Simulation summary

r2SCAN meta-GGA predicts that SrCuNpS3 [Cmcm] has a VBM offset between the two spin channels of 1.32 eV and an energy of the other spin channel's band edge above the conduction band minimum of 0.41 eV.

r2SCAN meta-GGA predicts that CsEu2F7 [C2/m] has a VBM offset between the two spin channels of 1.49 eV and an energy of the other spin channel's band edge above the conduction band minimum of 3.77 eV.

r2SCAN meta-GGA gives LaTiOSe2 [C2/m] a VBM offset between the two spin channels of 0.20 eV and an energy of the other spin channel's band edge above the conduction band minimum of 0.05 eV.

r2SCAN meta-GGA predicts that NiCo3Cr8S16 [Pmm2] has a VBM offset between the two spin channels of 0.05 eV and an energy of the other spin channel's band edge above the conduction band minimum of 0.67 eV.